Computed values

Q: What does r2SCAN give for In3PO4 (#173)?
A: The wavenumber of the most intense Raman band is 60 1/cm, the percent area of the most intense Raman band is 38, the Raman efficiency dS/dΩ of the most intense line is 7000 ×10⁻⁹ per cm per sr, the total Raman scattering efficiency S is 19000 ×10⁻⁹ per cm per sr and the average electronic dielectric constant is 6.75.

Q: What does r2SCAN give for AgGa5S8 (P-42m)?
A: The wavenumber of the most intense Raman band is 281 1/cm, the percent area of the most intense Raman band is 23, the Raman efficiency dS/dΩ of the most intense line is 780 ×10⁻⁹ per cm per sr, the total Raman scattering efficiency S is 3300 ×10⁻⁹ per cm per sr and the average electronic dielectric constant is 5.63.

Task: estimate the r2SCAN result for Sc2Zr8O19 (P-4m2).
Answer: wavenumber of the most intense Raman band 308 1/cm, percent area of the most intense Raman band 15, Raman efficiency dS/dΩ of the most intense line 83 ×10⁻⁹ per cm per sr, total Raman scattering efficiency S 560 ×10⁻⁹ per cm per sr and average electronic dielectric constant 5.01

Task: estimate the r2SCAN result for Cu2CdGeS4 (I-42m).
Answer: wavenumber of the most intense Raman band 337 1/cm, percent area of the most intense Raman band 61, Raman efficiency dS/dΩ of the most intense line 24000 ×10⁻⁹ per cm per sr, total Raman scattering efficiency S 40000 ×10⁻⁹ per cm per sr and average electronic dielectric constant 8.14

Task: estimate the r2SCAN+rVV10 and r2SCAN result for C6H15BrN3NaO3 (#159).
Answer: wavenumber of the most intense Raman band 3017 1/cm, percent area of the most intense Raman band 18, Raman efficiency dS/dΩ of the most intense line 110 ×10⁻⁹ per cm per sr, total Raman scattering efficiency S 650 ×10⁻⁹ per cm per sr and average electronic dielectric constant 2.69

Q: What does r2SCAN give for BeZnS2 (#26)?
A: The wavenumber of the most intense Raman band is 322 1/cm, the percent area of the most intense Raman band is 30, the Raman efficiency dS/dΩ of the most intense line is 78 ×10⁻⁹ per cm per sr, the total Raman scattering efficiency S is 260 ×10⁻⁹ per cm per sr and the average electronic dielectric constant is 5.20.

Q: What does r2SCAN give for MgSiAsP (Cc)?
A: The wavenumber of the most intense Raman band is 307 1/cm, the percent area of the most intense Raman band is 17, the Raman efficiency dS/dΩ of the most intense line is 320 ×10⁻⁹ per cm per sr, the total Raman scattering efficiency S is 1800 ×10⁻⁹ per cm per sr and the average electronic dielectric constant is 8.22.

Task: estimate the r2SCAN result for ZrGaSbO6 (#102).
Answer: wavenumber of the most intense Raman band 626 1/cm, percent area of the most intense Raman band 22, Raman efficiency dS/dΩ of the most intense line 83 ×10⁻⁹ per cm per sr, total Raman scattering efficiency S 370 ×10⁻⁹ per cm per sr and average electronic dielectric constant 4.26

Q: What does r2SCAN+rVV10 and r2SCAN give for AlGaMgTe4 (#82)?
A: The wavenumber of the most intense Raman band is 100 1/cm, the percent area of the most intense Raman band is 44, the Raman efficiency dS/dΩ of the most intense line is 4400 ×10⁻⁹ per cm per sr, the total Raman scattering efficiency S is 10000 ×10⁻⁹ per cm per sr and the average electronic dielectric constant is 7.08.

Task: estimate the r2SCAN+rVV10 and r2SCAN result for Mg2CaSbAs (#156).
Answer: wavenumber of the most intense Raman band 147 1/cm, percent area of the most intense Raman band 43, Raman efficiency dS/dΩ of the most intense line 1200 ×10⁻⁹ per cm per sr, total Raman scattering efficiency S 2800 ×10⁻⁹ per cm per sr and average electronic dielectric constant 8.40

Q: What does r2SCAN give for InMg2CuS4 (#121)?
A: The wavenumber of the most intense Raman band is 275 1/cm, the percent area of the most intense Raman band is 40, the Raman efficiency dS/dΩ of the most intense line is 2900 ×10⁻⁹ per cm per sr, the total Raman scattering efficiency S is 7200 ×10⁻⁹ per cm per sr and the average electronic dielectric constant is 5.42.

Task: estimate the r2SCAN result for InLiP2O7 (#4).
Answer: wavenumber of the most intense Raman band 255 1/cm, percent area of the most intense Raman band 10, Raman efficiency dS/dΩ of the most intense line 17 ×10⁻⁹ per cm per sr, total Raman scattering efficiency S 160 ×10⁻⁹ per cm per sr and average electronic dielectric constant 2.60

Task: estimate the r2SCAN+rVV10 and r2SCAN result for SiTe (#36).
Answer: wavenumber of the most intense Raman band 69 1/cm, percent area of the most intense Raman band 51, Raman efficiency dS/dΩ of the most intense line 39000 ×10⁻⁹ per cm per sr, total Raman scattering efficiency S 77000 ×10⁻⁹ per cm per sr and average electronic dielectric constant 10.68

Task: estimate the r2SCAN result for IrGaS (#31).
Answer: wavenumber of the most intense Raman band 380 1/cm, percent area of the most intense Raman band 28, Raman efficiency dS/dΩ of the most intense line 20000 ×10⁻⁹ per cm per sr, total Raman scattering efficiency S 70000 ×10⁻⁹ per cm per sr and average electronic dielectric constant 17.12

Task: estimate the r2SCAN result for Nowotny–Juza ZnLiN.
Answer: wavenumber of the most intense Raman band 482 1/cm, percent area of the most intense Raman band 87, Raman efficiency dS/dΩ of the most intense line 1300 ×10⁻⁹ per cm per sr, total Raman scattering efficiency S 1400 ×10⁻⁹ per cm per sr and average electronic dielectric constant 6.44

Q: What does r2SCAN give for Cu2CdSiSe4 (I-42m)?
A: The wavenumber of the most intense Raman band is 213 1/cm, the percent area of the most intense Raman band is 50, the Raman efficiency dS/dΩ of the most intense line is 9200 ×10⁻⁹ per cm per sr, the total Raman scattering efficiency S is 18000 ×10⁻⁹ per cm per sr and the average electronic dielectric constant is 8.51.

Task: estimate the r2SCAN result for Li2Si2O5 (#37).
Answer: wavenumber of the most intense Raman band 416 1/cm, percent area of the most intense Raman band 20, Raman efficiency dS/dΩ of the most intense line 9.7 ×10⁻⁹ per cm per sr, total Raman scattering efficiency S 48 ×10⁻⁹ per cm per sr and average electronic dielectric constant 2.41

Task: estimate the r2SCAN result for GaScSr2S5 (#36).
Answer: wavenumber of the most intense Raman band 315 1/cm, percent area of the most intense Raman band 14, Raman efficiency dS/dΩ of the most intense line 250 ×10⁻⁹ per cm per sr, total Raman scattering efficiency S 1700 ×10⁻⁹ per cm per sr and average electronic dielectric constant 5.37

Task: estimate the r2SCAN result for CuDy3GeS7 (#173).
Answer: wavenumber of the most intense Raman band 370 1/cm, percent area of the most intense Raman band 47, Raman efficiency dS/dΩ of the most intense line 1900 ×10⁻⁹ per cm per sr, total Raman scattering efficiency S 3900 ×10⁻⁹ per cm per sr and average electronic dielectric constant 7.13

Q: What does r2SCAN+rVV10 and r2SCAN give for MgCaBaSb2 (#36)?
A: The wavenumber of the most intense Raman band is 86 1/cm, the percent area of the most intense Raman band is 16, the Raman efficiency dS/dΩ of the most intense line is 940 ×10⁻⁹ per cm per sr, the total Raman scattering efficiency S is 5800 ×10⁻⁹ per cm per sr and the average electronic dielectric constant is 9.14.

Task: estimate the r2SCAN result for monoclinic PrAl3B4O12.
Answer: wavenumber of the most intense Raman band 1029 1/cm, percent area of the most intense Raman band 17, Raman efficiency dS/dΩ of the most intense line 11 ×10⁻⁹ per cm per sr, total Raman scattering efficiency S 64 ×10⁻⁹ per cm per sr and average electronic dielectric constant 3.13

Task: estimate the r2SCAN result for TlClO3 (#160).
Answer: wavenumber of the most intense Raman band 929 1/cm, percent area of the most intense Raman band 33, Raman efficiency dS/dΩ of the most intense line 200 ×10⁻⁹ per cm per sr, total Raman scattering efficiency S 600 ×10⁻⁹ per cm per sr and average electronic dielectric constant 3.23

Task: estimate the r2SCAN result for full-Heusler MnNi2Ge.
Answer: wavenumber of the most intense Raman band 148 1/cm

Q: What does r2SCAN give for Mg2SnSiN4 (I-42m)?
A: The wavenumber of the most intense Raman band is 623 1/cm, the percent area of the most intense Raman band is 69, the Raman efficiency dS/dΩ of the most intense line is 640 ×10⁻⁹ per cm per sr, the total Raman scattering efficiency S is 930 ×10⁻⁹ per cm per sr and the average electronic dielectric constant is 4.94.

Q: What does r2SCAN give for Sr2BaO3 (#164)?
A: The wavenumber of the most intense Raman band is 433 1/cm, the percent area of the most intense Raman band is 52, the Raman efficiency dS/dΩ of the most intense line is 17 ×10⁻⁹ per cm per sr, the total Raman scattering efficiency S is 33 ×10⁻⁹ per cm per sr and the average electronic dielectric constant is 3.68.

Q: What does r2SCAN give for WZn2CaN4 (#31)?
A: The wavenumber of the most intense Raman band is 911 1/cm, the percent area of the most intense Raman band is 44, the Raman efficiency dS/dΩ of the most intense line is 710 ×10⁻⁹ per cm per sr, the total Raman scattering efficiency S is 1600 ×10⁻⁹ per cm per sr and the average electronic dielectric constant is 5.89.

Q: What does r2SCAN+rVV10 and r2SCAN give for ZnBeTe2 (I-42d)?
A: The wavenumber of the most intense Raman band is 96 1/cm, the percent area of the most intense Raman band is 32, the Raman efficiency dS/dΩ of the most intense line is 490 ×10⁻⁹ per cm per sr, the total Raman scattering efficiency S is 1500 ×10⁻⁹ per cm per sr and the average electronic dielectric constant is 7.39.

Task: estimate the r2SCAN result for ordered In0.25Ga0.75N (#8).
Answer: wavenumber of the most intense Raman band 683 1/cm, percent area of the most intense Raman band 18, Raman efficiency dS/dΩ of the most intense line 100 ×10⁻⁹ per cm per sr, total Raman scattering efficiency S 550 ×10⁻⁹ per cm per sr and average electronic dielectric constant 6.02

Task: estimate the r2SCAN result for chalcopyrite SnBeN2.
Answer: wavenumber of the most intense Raman band 601 1/cm, percent area of the most intense Raman band 69, Raman efficiency dS/dΩ of the most intense line 2600 ×10⁻⁹ per cm per sr, total Raman scattering efficiency S 3800 ×10⁻⁹ per cm per sr and average electronic dielectric constant 6.12

Q: What does r2SCAN give for Zr2Ru3Sb2 (R3m)?
A: The wavenumber of the most intense Raman band is 122 1/cm, the percent area of the most intense Raman band is 29, the Raman efficiency dS/dΩ of the most intense line is 10000 ×10⁻⁹ per cm per sr, the total Raman scattering efficiency S is 34000 ×10⁻⁹ per cm per sr and the average electronic dielectric constant is 23.66.

Task: estimate the r2SCAN+rVV10 and r2SCAN result for CaSb2F8 (#12).
Answer: wavenumber of the most intense Raman band 477 1/cm, percent area of the most intense Raman band 24, Raman efficiency dS/dΩ of the most intense line 69 ×10⁻⁹ per cm per sr, total Raman scattering efficiency S 290 ×10⁻⁹ per cm per sr and average electronic dielectric constant 2.58

Task: estimate the r2SCAN+rVV10 and r2SCAN result for Ag2BaSiSe3S (#8).
Answer: wavenumber of the most intense Raman band 271 1/cm, percent area of the most intense Raman band 51, Raman efficiency dS/dΩ of the most intense line 1200 ×10⁻⁹ per cm per sr, total Raman scattering efficiency S 2300 ×10⁻⁹ per cm per sr and average electronic dielectric constant 6.41